We ran r²SCAN+rVV10 on 2D SnS (monolayer, SnS prototype) (at -4% biaxial strain, in a form with the cell's two metals shifted opposite ways, on the polar form's lattice) (remark: not checked against measurements) and found that its total energy with respect to the polar structure is 33.51 meV per 4-atom cell.

When an SnS-type monolayer of SnTe (at +2% biaxial strain, in a form with the polar displacement turned along the zigzag axis, on the polar form's lattice) is calculated with r²SCAN+rVV10 (remark: not checked against measurements), the total energy with respect to the polar structure is 22.39 meV per 4-atom cell.

We ran LDA on single-layer GeSe with the SnS-type structure (biaxial strain ε = -4%, zero polar displacement, lattice fixed to that of the polar phase) (remark: not checked against measurements) and found that its total energy with respect to the polar structure is 1.61 meV per 4-atom cell.

We ran HSE06 on r²SCAN+rVV10 geometries on single-layer SnSe with the SnS-type structure (biaxial strain ε = +2%, zero polar displacement, lattice fixed to that of the polar phase) (remark: not checked against measurements) and found that its total energy with respect to the polar structure is 117.91 meV per 4-atom cell.

We ran r²SCAN on single-layer GeS with the SnS-type structure (at +4% strain along the zigzag axis with the other axis held, in a form with the polar displacement turned along the zigzag axis, on the polar form's lattice) (remark: not checked against measurements) and found that its total energy with respect to the polar structure is 869.47 meV per 4-atom cell.